crystal & system & functional & remark & result \\
\hline
Cu diffusion along the coincidence interface between Ru (0001) and the N-terminated (111) face of TiN & near-coincidence 16:13 cell, rotated through 13.9°, TiN layer under 0.3% and 0.3% in-plane strain & r²SCAN & this method missed its lab check; an idealized interface & energy difference between substitutional Cu and the most stable state of Cu there 0.00 eV \\
Cu diffusion along the Σ5 (001) twist GB in fcc Rh & - & PBEsol & the same calculation in r2SCAN missed its lab check & energy difference between substitutional Cu and the most stable state of Cu there 0.00 eV; energy of the Cu–vacancy complex on Rh sites above the most stable Cu configuration there 1.41 eV \\